DFT results

Calculations on Ag7Al12Ca2 [P-6] with DFT-r2SCAN yield a volume of 18.5 Å³ per atom. With DFT-r2SCAN, we obtain for Sc6Sn2O [P-3m1] a volume of 19.9 Å³ per atom. With DFT-r2SCAN, we obtain for Zr5Ni2Pt [I4/mcm] a volume of 18.8 Å³ per atom. With DFT-r2SCAN, we obtain for La4NiIn [P21/m] a volume of 30.6 Å³ per atom. With r2SCAN+U+rVV10, we obtain for Cl6MnNpTl [P-31c] a volume of 30.4 Å³ per atom. With DFT-r2SCAN, we obtain for Ca2CuNNi [P4/mmm] a volume of 17.4 Å³ per atom. With DFT-r2SCAN, we obtain for half-Heusler AsCoTi [F-43m] a volume of 14.4 Å³ per atom. With DFT-r2SCAN, we obtain for PPt6Y2 [R-3m] a volume of 17.4 Å³ per atom. With DFT-r2SCAN, we obtain for InNa6Sn2 [R-3m] a volume of 29.7 Å³ per atom. Calculations on Bi4SnSr2 [I4/mmm] with r2SCAN+rVV10 yield a volume of 33.9 Å³ per atom. Calculations on La7Te [Cmcm] with DFT-r2SCAN yield a volume of 37.0 Å³ per atom. Calculations on Ga2La2Ni4Y [C2/m] with DFT-r2SCAN yield a volume of 18.9 Å³ per atom.